According to PBE+D3(BJ), a 2D sheet of TiSTe in P3m1 (1 layer thick) has an energy of cleavage of 0.55 J/m².

At the r2SCAN+D3(BJ) level, a sheet of PbGa2GeTe2 in C2/m (1 layer) shows an energy of cleavage of 0.25 J/m².

According to rev-vdW-DF2, a 2D sheet of TiSnSe₄ in C2/m (layer count 3) (remark: doubtful) has an energy of cleavage of 0.35 J/m².

According to PET-OMAD-S+D3(BJ) (machine-learned potential), a 2D sheet of Sb₂Se₃ in Pnma (1 layer thick) has an energy of cleavage of 0.90 J/m².

According to SevenNet-0+D3(BJ) (machine-learned potential), a 2D sheet of HfSnS₂Se₂ in Pm (layer count 3) has an energy of cleavage of 0.36 J/m².

According to PBE+D3(BJ), a 2D sheet of ordered Ge₀.₅Si₀.₅CrTe₃ in R3 (layer count 2) has an energy of cleavage of 0.45 J/m².

At the LDA level, a 2D sheet of PbSn₂O₃ in Pmmn (layer count 2) shows an energy of cleavage of 0.48 J/m².

According to PET-OMAD-S+D3(BJ) (machine-learned potential), a 2D sheet of HfSSe in P3m1 (1 layer thick) has an energy of cleavage of 0.67 J/m².

According to LDA, a sheet of PbGeO2 in Pc (2 layers) has an energy of cleavage of 0.35 J/m².

According to vdW-DF-cx, a 2D sheet of C in R3̄m (1 layer thick) has an energy of cleavage of 0.72 J/m².

According to rev-vdW-DF2, a 2D sheet of ordered Sn₀.₅Ge₀.₅Se in Pmc2₁ (1 layer thick) has an energy of cleavage of 0.50 J/m².

According to PBE+D3(BJ), a sheet of Al2SbAs in P4mm (1 layer) has an energy of cleavage of 0.43 J/m².

At the PBE+D3(BJ) level, a 2D sheet of ordered W₀.₅Mo₀.₅SSe in Cm (1 layer thick) shows an energy of cleavage of 0.54 J/m².

According to PBE+D3(BJ), a 2D sheet of rhombohedral Bi₂Se₃ (layer count 2) has an energy of cleavage of 0.41 J/m².

According to r2SCAN+D3(BJ), a sheet of In2SbI in P63mc (3 layers) has an energy of cleavage of 0.23 J/m².

According to PBE+D3(BJ), a sheet of HfTe5 in Cmcm (2 layers) (remark: doubtful: the k-mesh, or the interpolation on it, may be too coarse) has an energy of cleavage of 0.37 J/m².